a-SiO2 slab with 4.1 surface OH per nm², MoF6 adsorbed on a full inhibitor layer of butylphosphonic acid (bound by BuPO3H2 + OH* → PC4H10O3* + H2O; 3.4 per nm²), 1.45 nm² supercell; r2SCAN+rVV10 (remark: not checked against measurements; one patch of a glass that a learned potential made; the slab has a lower form); molecular adsorption energy (negative if bound) -0.98 eV